DFT results

A Mn atom occupying a Ti lattice site (Mn_Ti) (3-fold site) in Hf₂Ti₃N₄ [P3̄m1] (1 in 12) was studied in HSEsol (remark: doubtful), where its net spin magnetic moment per cell equals 1.919 μB.
A neutral Hf-on-Cr antisite in Hf4Cr2CN5 [P-3m1] (48-atom cell, from the pure elements) was studied in r²SCAN (remark: doubtful), where its ΔEf equals -2.5 eV.
Co substituting for Ni in Mo2RuNi [P4/mmm] (1 in 8) was studied in GGA-PBEsol, where its near-Fermi-level density of states (DOS, window half-width ≈ 0.4 eV) equals 0.709 states/eV per atom.
A neutral La vacancy (site 2 of 2) in La2GeMoO8 [I-4] (24-atom cell) was studied in HSE, where its calculated largest gap near EF equals 2.232 eV, its calculated E_gap (HOMO-LUMO) equals 0.454 eV, its net spin magnetic moment per cell equals 3 μB and its largest local magnetic moment (spin contribution) equals 0.649 μB.